DFT results

interstitial O atom in the vicinity of the a-SiO2/a-InGaZnO4 interface, 1.2 Å into the amorphous InGaZnO4 from interface 1, bonded to 1 In + 1 O at charge +2, bonded to 2 Ga + 1 In at charge -2 / TASK (remark: one site in one model; the glass itself may hold the carrier; includes a wider rearrangement of the stack; not converged with the cell's size; the same calculation in HSE06 missed its lab check) / ε(+2/+1) − E_VBM, a-InGaZnO4: 0.29 eV
Al on Ga's site with added F near the interface of amorphous HfO2 on amorphous InGaZnO4, 1.0 Å into the amorphous InGaZnO4 from interface 1 / HISS (remark: one site in one model; the glass itself may hold the carrier; the passivant doesn't stay bonded at the defect; includes a wider rearrangement of the stack; involves a charge at which the stack's own anions bond to each other; the same calculation in HSE06 missed its lab check) / ε(+1/-1) − E_VBM, a-InGaZnO4: 2.62 eV